{"compound": "Ca3Ru", "space_group": "R-3c", "method": "r²SCAN", "D_calc [g/cm3]": 2.79, "E_coh [eV per atom]": 2.92, "electronic density of states at the Fermi level N(EF) [per eV per atom]": 0.628}
{"compound": "YBi2SbTe6", "space_group": "C2/m", "method": "r2SCAN+rVV10", "D_calc [g/cm3]": 6.57, "decomposition energy (negative if stable) [meV/atom]": 41, "E_coh [eV per atom]": 3.27}
{"compound": "ScCr3Te6", "space_group": "P-31c", "method": "r2SCAN+rVV10", "D_calc [g/cm3]": 6.03, "decomposition energy (negative if stable) [meV/atom]": 32, "E_coh [eV per atom]": 3.72, "electronic density of states at the Fermi level N(EF) [per eV per atom]": 0.14}
{"compound": "La3SbSi3", "space_group": "C2/m", "method": "r²SCAN", "D_calc [g/cm3]": 5.44, "decomposition energy (negative if stable) [meV/atom]": 36, "E_coh [eV per atom]": 5.00, "electronic density of states at the Fermi level N(EF) [per eV per atom]": 0.33}
{"compound": "GaNaSn7", "space_group": "P3m1", "method": "r2SCAN+rVV10", "D_calc [g/cm3]": 5.53, "decomposition energy (negative if stable) [meV/atom]": 22, "E_coh [eV per atom]": 3.23, "electronic density of states at the Fermi level N(EF) [per eV per atom]": 0.03}
{"compound": "Ba2MoN2", "space_group": "Pmmn", "method": "r²SCAN", "D_calc [g/cm3]": 6.07, "decomposition energy (negative if stable) [meV/atom]": 194, "E_coh [eV per atom]": 4.53, "electronic density of states at the Fermi level N(EF) [per eV per atom]": 0.17}
{"compound": "C3Ta5", "space_group": "Cm", "method": "r²SCAN", "D_calc [g/cm3]": 14.82, "decomposition energy (negative if stable) [meV/atom]": -2, "E_coh [eV per atom]": 8.54, "electronic density of states at the Fermi level N(EF) [per eV per atom]": 0.24}
{"compound": "MoNbO2", "space_group": "R-3m", "method": "r²SCAN", "D_calc [g/cm3]": 7.57, "decomposition energy (negative if stable) [meV/atom]": 253, "E_coh [eV per atom]": 6.28, "electronic density of states at the Fermi level N(EF) [per eV per atom]": 0.20}
{"compound": "MoN4SiZn2", "space_group": "Pca21", "method": "r²SCAN", "D_calc [g/cm3]": 5.92, "decomposition energy (negative if stable) [meV/atom]": 138, "E_coh [eV per atom]": 4.61, "electronic density of states at the Fermi level N(EF) [per eV per atom]": 0.18}
{"compound": "Na3Os5Pb2", "space_group": "P21/m", "method": "r²SCAN", "D_calc [g/cm3]": 11.41, "decomposition energy (negative if stable) [meV/atom]": 126, "E_coh [eV per atom]": 4.95, "electronic density of states at the Fermi level N(EF) [per eV per atom]": 0.50}
{"compound": "AuScTe3", "space_group": "Cmcm", "method": "r2SCAN+rVV10", "D_calc [g/cm3]": 6.71, "decomposition energy (negative if stable) [meV/atom]": 79, "E_coh [eV per atom]": 3.79, "electronic density of states at the Fermi level N(EF) [per eV per atom]": 0.09}
{"compound": "Li2N5Ti2V", "space_group": "P21/c", "method": "r²SCAN", "D_calc [g/cm3]": 3.54, "decomposition energy (negative if stable) [meV/atom]": 15, "E_coh [eV per atom]": 5.48}
{"compound": "FeHfNS2", "space_group": "R-3m", "method": "r2SCAN+rVV10", "D_calc [g/cm3]": 6.72, "decomposition energy (negative if stable) [meV/atom]": 129, "E_coh [eV per atom]": 5.69}
{"compound": "LiCuS", "space_group": "F-43m", "method": "r2SCAN+rVV10", "D_calc [g/cm3]": 4.08, "decomposition energy (negative if stable) [meV/atom]": 33, "E_coh [eV per atom]": 3.78}
{"compound": "CuO2Zn", "space_group": "Pnnm", "method": "r2SCAN+U", "D_calc [g/cm3]": 5.85}
{"compound": "Ba2Mn2O11Sm2TiZn", "space_group": "P1", "method": "r2SCANh", "D_calc [g/cm3]": 6.76}
{"compound": "NiSi", "space_group": "P6/mmm", "method": "r²SCAN", "D_calc [g/cm3]": 5.71, "decomposition energy (negative if stable) [meV/atom]": 146, "E_coh [eV per atom]": 4.99, "electronic density of states at the Fermi level N(EF) [per eV per atom]": 0.42, "measured": "NiSi (Pnma): density 5.93 g/cm³"}
{"compound": "L12 GeMn3", "method": "r²SCAN", "D_calc [g/cm3]": 7.13, "decomposition energy (negative if stable) [meV/atom]": 21, "electronic density of states at the Fermi level N(EF) [per eV per atom]": 0.54}
{"compound": "Sr2SmMgN3", "space_group": "P21", "method": "r²SCAN", "D_calc [g/cm3]": 5.21}
{"compound": "FeSi-type GaPt", "method": "r²SCAN", "D_calc [g/cm3]": 14.78, "decomposition energy (negative if stable) [meV/atom]": 32, "E_coh [eV per atom]": 4.94, "electronic density of states at the Fermi level N(EF) [per eV per atom]": 0.21}
{"compound": "BiCo3", "space_group": "Cmcm", "method": "r2SCAN+rVV10", "D_calc [g/cm3]": 10.19, "decomposition energy (negative if stable) [meV/atom]": 385, "E_coh [eV per atom]": 4.00, "electronic density of states at the Fermi level N(EF) [per eV per atom]": 0.75}
{"compound": "ORh2S2", "space_group": "P21/c", "method": "r2SCAN+rVV10", "D_calc [g/cm3]": 6.94, "decomposition energy (negative if stable) [meV/atom]": 119, "E_coh [eV per atom]": 4.77}
{"compound": "LiFe(SO4)F", "space_group": "P1", "method": "r2SCAN+U", "D_calc [g/cm3]": 3.31, "decomposition energy (negative if stable) [meV/atom]": 17, "measured": "LiFe(SO4)F (triclinic, P-1): density 3.23 g/cm³"}
{"compound": "CoLa12Ni6", "space_group": "Im-3", "method": "r²SCAN", "D_calc [g/cm3]": 6.73, "decomposition energy (negative if stable) [meV/atom]": 51, "E_coh [eV per atom]": 4.35, "electronic density of states at the Fermi level N(EF) [per eV per atom]": 0.75}